Simulation summary

In3GaPSbAs2 in Pm / PBE0 (remark: doubtful: it includes the strain energy of another functional's geometry) / E_mix (ref. In3GaPAs3 and In3GaPSb3, both Pmm2): 21.30 meV atom⁻¹